1. rhombohedral MgAl2SiO6 [R3], (10-14) surface: r2SCAN (remark: may be polar) surface energy 1.77 J/m2